Formula; Functional; Surface energy γ [J/m²]; Clearing threshold in Δμ [eV]; Average surface stress [N/m]; Distance to the nearest phase boundary [eV]; ΔE_seg [eV]
Sb in Si(001) at +3.5% strain under H at Δμ = −0.47 eV; VASP (PBE); 0.724; -0.959; 0.273; 0.30; -1.11